With r²SCAN+rVV10 with HSE06 band edges, we obtain for B-site Sb ($\mathrm{Sb_{B}}$) in h-boron nitride (#194) (at the defect's most favorable μ limit) a defect formation energy at mid-gap of 4.78 eV.